## clean, distorted cubic TaN(100) surface, surface Ta atom (bonded to 5 N, and to F of the adsorbate; 0.6 Å below the adsorbate-free surface's top heavy atom; one of 2 alike) beside intact adsorbed BF3, coverage 0.65 per nm²
r2SCAN ΔSCF on r2SCAN+rVV10 geometries results
remark: its lab check passed, but had no case like this; the thin slab distorts; the surface is metastable, as it has a lower form; the slab is probably too thin, so it may be 0.4 eV off; its calibration, in a metal, may not carry over
core-level Ta 4f7/2 binding energy (from the Fermi level, calibrated to one measured line): 23.96 eV

## bare Ta(110) slab, surface Ta atom (bonded to 10 Ta, and to C of the adsorbate; level with the adsorbate-free surface's top heavy atom; one of 3 alike) beside intact adsorbed aniline, coverage 0.81 per nm²
PBEsol ΔSCF on r2SCAN+rVV10 geometries results
remark: its lab check passed, but had no case like this
core-level Ta 4f7/2 binding energy (from the Fermi level, calibrated to one measured line): 21.98 eV
core-level Ta 4f7/2 binding-energy shift (relative to the substrate's own line): 0.42 eV